DFT results

tetragonal Zn₂SnPbTe₄ [I4̄] by PET-OMAD-S (machine-learned potential) (remark: without LO-TO splitting) -> highest phonon wavenumber at q = 0 (without LO–TO splitting) 178 cm^-1
monoclinic LiTa₂ [P2₁/m], under 5 GPa pressure by DFT (PBEsol) (remark: without LO-TO splitting) -> highest phonon wavenumber at q = 0 (without LO–TO splitting) 444 cm^-1